Simulation summary

BiLiTe$_2$ [I4$_1$/amd, No. 141]
functional: HSE06 with spin-orbit coupling
calculated energy gap: 0.00 eV

Li4Ba3Ti2N6 [Pnnm]
functional: r2SCANh
calculated energy gap: 2.57 eV

Fe$_4$BaO$_7$ [P1, No. 1]
functional: r2SCAN+U
net magnetic moment μ: 0.00 μB/atom

Ni$_5$Ti$_4$Sb$_4$ [P-43m, No. 215]
functional: r2SCAN meta-GGA
net magnetic moment μ: 0.00 μB/atom

Cr$_2$Pr$_2$Si$_4$C [Cmmm, No. 65]
functional: DFT (PBE)
formation enthalpy: -0.48 eV atom⁻¹

PdFeF$_5$ [C2/m, No. 12]
functional: r2SCAN+U
cell volume per atom: 15.3 Å3/atom

FeLiK$_2$H$_6$ [Fm-3m, No. 225]
functional: r2SCAN meta-GGA
calculated energy gap: 1.24 eV

Pb$_2$BaTeO$_6$ [C2/m, No. 12]
functional: r2SCANh
calculated E$_g$^dir: 3.96 eV
volumetric mass density: 7.67 g/cc

Ti$_2$Cr$_3$Na$_3$O$_{10}$ [Cm, No. 8]
functional: r2SCAN+U
calculated energy gap: 2.78 eV

Al$_3$Pt$_2$Ce [P6/mmm, No. 191]
functional: r2SCAN meta-GGA
cell volume per atom: 18.1 Å3/atom

RbCsAt$_2$ [P4/mmm, No. 123]
functional: the RPA on the volume (on PBEsol's orbitals)
volume in the random-phase approximation: 47.41 Å3/atom

WSr$_2$O$_4$F$_2$ [P-1, No. 2]
functional: r2SCAN meta-GGA
volumetric mass density: 5.50 g/cc
energy relative to competing phases: 32 meV atom⁻¹
E$_{coh}$ per atom: 6.05 eV atom⁻¹

TaCsO$_3$ [Pm-3m, No. 221]
functional: r2SCANh
calculated energy gap: 2.99 eV

MoMnCl$_6$ [R-3, No. 148]
functional: r2SCAN+U+rVV10
max. atomic moment: 4.46 Bohr magnetons
magnetic polarization J: 0.19 T
energy of the lowest non-ferromagnetic order relative to the ferromagnetic state: -30 meV per magnetic atom

AuCu3-type Ir$_3$U
functional: r2SCAN meta-GGA
remark: the magnetic order is undecided
max. atomic moment: 0.79 Bohr magnetons
magnetic polarization J: 0.09 T
Fermi-level spin polarization magnitude: 45 %
energy of the lowest non-ferromagnetic order relative to the ferromagnetic state: 2 meV per magnetic atom

FeMnLiGe [F-43m, No. 216]
functional: DFT (PBE)
net magnetic moment μ: 0.00 μB/atom